First-principles data

adsorbed C2H5 on a ruthenium (0001) surface already covered with 1.3 ethylbenzene molecules per square nanometer, 1.59 nm² cell, PhEt: ethylbenzene by rev-vdW-DF2 => smallest bond length between C of the adsorbate and Ru of the surface 2.19 angstrom, smallest bond length between H of the adsorbate and Ru of the surface 1.91 angstrom, d_max(C-H) within the adsorbate 1.17 angstrom, d(C–C) in the adsorbate 1.54 angstrom